DFT results

Q: What does r2SCAN+rVV10 give for the reaction Ga-N-H* + AlMe3 → Ga-N-AlMe2* + CH4 (next cycle's ligand exchange; following N-H* + GaMe3 → N-GaMe2* + CH4 and then N-GaMe2* + NH3 → N-GaMe(NH2)* + CH4 and then N-GaMe(NH2)* + NH3 → N-Ga(NH2)2* + CH4; the grafted Ga is bonded to one N and one NH2 of the surface) on β-Si<sub>3</sub>N<sub>4</sub>(0001) with NH<sub>2</sub> at 6.0 × 10¹⁴ cm⁻² and NH at 6.0 × 10¹⁴ cm⁻² (cell area 1.50 nm²) (remark: charges from the smooth valence density)?
A: The transition-state Bader charge of the reacting nitrogen atom is -1.63 e, the transition-state Bader charge of the reacting hydrogen atom is 0.31 e, the transition-state Bader charge of the reacting aluminum atom is 2.32 e and the transition-state Bader charge of the reacting carbon atom is -0.48 e.